Simulation summary

According to PBEsol, trigonal strontium silver selenide (SrAg2Se2) (space group P-3m1) (remark: without LO-TO splitting) has a highest optical phonon frequency at Γ of 167 1/cm.
According to HSE06, tetragonal intermetallic HfPt2Ag (space group I4/mmm) (remark: without LO-TO splitting) has a highest optical phonon frequency at Γ of 175 1/cm.
At the PET-OMat-S (machine-learned potential) level, tetragonal tantalum zinc silicide (TaZn2Si) (space group P4/mmm) (remark: without LO-TO splitting) shows a highest optical phonon frequency at Γ of 274 1/cm.
According to r²SCAN, monoclinic Ag2HgGeS3Te (space group Cm) ((001) biaxial strain, ε = -1.5%) (remark: without LO-TO splitting) has a highest optical phonon frequency at Γ of 373 1/cm.